With optB86b-vdW, we obtain for VPt3Se8 in P-3m1 (-2% uniaxial strain along [1-100]) a density of states within about 0.4 eV of the Fermi level of 0.390 states/eV per atom, a spin polarisation near the Fermi level of 40.99 % and a largest spin moment on one atom of 1.587 μB.
With DFT (LDA), we obtain for hexagonal MgCo$_{6}$P$_{4}$ in P-6m2, no. 187 a density of states within about 0.4 eV of the Fermi level of 0.578 states/eV per atom.
With PW91, we obtain for Ti2VCN2 in C2/m (-1.5% biaxial strain in the (100) plane, other dimensions held) a density of states within about 0.4 eV of the Fermi level of 0.425 states/eV per atom.
Calculations on Rh5B4 in P63/mmc (at 10 GPa) with DFT-PBE (remark: doubtful) yield a density of states within about 0.4 eV of the Fermi level of 0.320 states/eV per atom.